DFT results

Compound  Space group  Case  Functional  Result
MgHg2S3  Imm2  -  r2SCAN  calculated max. energy gap near E_F 0.944 eV; calculated occupied-unoccupied gap 0.944 eV
Ag₃Zn₃Al₂(010) surface  C2/m, monoclinic  slab thickness = 11.4 Å  SCAN+rVV10  density of electronic states g(E) within roughly 0.2 eV on either side of the Fermi level 0.320 states/eV per atom
Mg₄Sb₂N  I4/mmm, tetragonal  -  r2SCAN  density of electronic states g(E) within roughly 0.4 eV on either side of the Fermi level 0.375 states/eV per atom
β-MoGe₂  -  indium-on-germanium substitution (In_Ge), 1 out of 18  r2SCAN  substitution energy E_sub 0.9 eV
Sc4AsSbBi2  P2/m  Te substituting for Sb, 1 in 4  r2SCAN+SOC  density of electronic states g(E) within roughly 0.4 eV on either side of the Fermi level 0.260 states/eV per atom
Ca₃Ga₂Ge₂(010) surface  Immm, orthorhombic  slab thickness = 11.1 Å  PBEsol  density of electronic states g(E) within roughly 0.2 eV on either side of the Fermi level 0.434 states/eV per atom
MoO2  -  (111) film, about 8 Å thick, with Se for the outermost O  PBEsol  density of electronic states g(E) within roughly 0.2 eV on either side of the Fermi level 0.549 states/eV per atom; spin polarization around the Fermi energy -10.08 %; largest local magnetic moment (spin contribution) 1.220 Bohr magnetons
CaCu4Zn2  -  (101) film, about 8 Å thick (on the ordered crystal's own axes), with Mn for the outermost Cu  PBEsol  density of electronic states g(E) within roughly 0.2 eV on either side of the Fermi level 0.630 states/eV per atom; spin polarization around the Fermi energy -42.19 %; largest local magnetic moment (spin contribution) 3.656 Bohr magnetons
Sr2SnO4  Cmce  In substituting for Sr, 1 in 8  r2SCAN  total spin moment m_s of the cell 1 Bohr magnetons; largest local magnetic moment (spin contribution) 0.173 Bohr magnetons
Nb₃Mo₃CoAl  R3, rhombohedral  -  r2SCAN  density of electronic states g(E) within roughly 0.4 eV on either side of the Fermi level 0.820 states/eV per atom; spin polarization around the Fermi energy 9.87 %; largest local magnetic moment (spin contribution) 1.692 Bohr magnetons
SiO2  C2/c  Re substituting for Si (site 1 of 2), 1 in 18  r2SCAN+rVV10  substitution energy E_sub 7.9 eV
CaPtAl  Pnma  (100) surface, 14.2 Å film  r2SCAN+D3(BJ)-ATM+SOC  density of electronic states g(E) within roughly 0.2 eV on either side of the Fermi level 0.544 states/eV per atom
IrPTe(001) surface  P2₁3, cubic  slab thickness = 15.1 Å  HISS  calculated band gap 1.2 eV
MgFe6Ge4  R-3m  (10-11) surface, 12.6 Å film  PBEsol  surface energy σ 1.7 J/m²
InAsF₆(112̄0) surface  R3̄, rhombohedral  slab thickness = 3.8 Å  HSE06  electron affinity 3.1 eV
ordered IrIn₀.₂Ga₀.₈(101) surface  P4/mmm, tetragonal  slab thickness = 11.8 Å  PBEsol  surface energy σ 2.2 J/m²